Calculated properties

crystal  space group  case  theory  remark  result
alpha-quartz SiO2  P3_221  Al substitutional on Si neighboring a Zr substitutional on Si, defect charge 0, C1 point symmetry  PBEsol at r²SCAN's lattice  -  mean distance from Al to 3 O neighbours (for the defect's Al) 1.735 Å
cubic Y2O3  -  Al substitutional on Y neighboring a Zr substitutional on Y, defect charge +1, C1 point symmetry  HSE06 at r²SCAN's lattice  the structure may be metastable in r2SCAN  mean distance from Al to 3 O neighbours (for the defect's Al) 1.831 Å
hexagonal La2O3  P-3m1  Al on La's site next to Al on La's site, charge 0, Ci but nearly C2h symmetry  HSE06 at r²SCAN's lattice  -  mean distance from Al to 3 O neighbours (for the other of the defect's two Al) 1.782 Å; mean distance from Al to 3 O neighbours (for one of the defect's two Al) 1.782 Å